Calculated properties

- TiWO5 [Amm2]: r2SCAN formation energy from the elements -2.64 eV/atom